First-principles data

At the r²SCAN level, Ni6AlSi (P4/mmm, No. 123) shows a ρ of 7.92 g/cm³, an energy relative to competing phases of -1 meV per atom, a cohesive energy (E_coh) of 4.95 eV per atom and a DOS at the Fermi level of 0.66 per eV per atom.